First-principles data

Within LDA, Cu2ZnZrS4 (I-42m) is found to have a formation energy of -0.88 eV atom⁻¹.

Within PBEsol, spinel cadmium chromium sulfide (moments aligned ferromagnetically) is found to have a formation energy of -0.72 eV atom⁻¹.

When HfSiO4 (hafnon (zircon structure), I41/amd) is measured, the formation enthalpy is -2050.6 kJ/mol (298 K, drop solution calorimetry). Within PBE, hafnium silicate (HfSiO4) (#115) is found to have a formation energy of -2.59 eV atom⁻¹.

NbTaC2 (#74) was studied in SevenNet-0 (machine-learned potential), where its formation energy equals -0.59 eV atom⁻¹.